Calculated properties

ThTiO4 (space group No. 141); r²SCAN; basal-plane hole effective mass: 1.0 m_e; c-axis hole mass mh,c: 1.9 m_e
C4H14Br2N2NiO6 (space group No. 14); r2SCAN+U+rVV10; c-axis hole mass mh,c: 2.8 m_e; b-axis hole effective mass: 8.5 m_e
TiICl2 (space group No. 2); r2SCAN+U+rVV10; effective mass of holes at an angle of 20° to [1−10]: 3.4 m_e; effective mass of holes at an angle of 9° to [11−1]: 4.6 m_e; effective mass of holes at an angle of 14° to [101]: 12 m_e
27R-SiC; r²SCAN; basal-plane hole effective mass: 1.2 m_e; c-axis hole mass mh,c: 2.0 m_e; vs experimental value: SiC (4H, P63mc): hole mass = 0.66 m_e (in the basal plane, uppermost valence band, optically detected cyclotron resonance), hole mass = 1.75 m_e (along c)
C10H16O5 (space group No. 2); r2SCAN+rVV10; effective hole mass along a direction 4 degrees from the crystallographic b axis: 3.8 m_e; effective mass of holes at 20° to the bc-plane normal: 23 m_e; effective mass of holes at 18° to the ab-plane normal: 30 m_e
Rb4MnSbCl12 (space group No. 123); r2SCAN+U+rVV10; basal-plane hole effective mass: 4.8 m_e
K2CeI6 (space group R-3); r2SCAN+rVV10; basal-plane hole effective mass: 5.0 m_e; c-axis hole mass mh,c: 2.8 m_e
RbBa(CO3)F (space group P-6m2); r²SCAN; basal-plane hole effective mass: 4.0 m_e
LiGaZrCl6 (space group P-31c); r2SCAN+rVV10; basal-plane hole effective mass: 0.85 m_e; c-axis hole mass mh,c: 0.74 m_e
Sr2AcGaO5 (space group No. 140); r²SCAN; basal-plane hole effective mass: 1.6 m_e; c-axis hole mass mh,c: 27 m_e
BiNiIn2S6 (space group No. 11); r2SCAN+rVV10; valence-band hole effective mass at an angle of 5° to c: 1.3 m_e; b-axis hole effective mass: 1.5 m_e; effective mass of holes at 5° to the bc-plane normal: 5.5 m_e
CaNbVO6 (space group No. 163); r²SCAN; basal-plane hole effective mass: 3.5 m_e; c-axis hole mass mh,c: 2.5 m_e